Calculated properties

Compound, Symmetry, Theory, Atomic volume [Å³/atom]
Ca6CSb2O, "Fm-3m, #225", r2SCAN meta-GGA, 23.3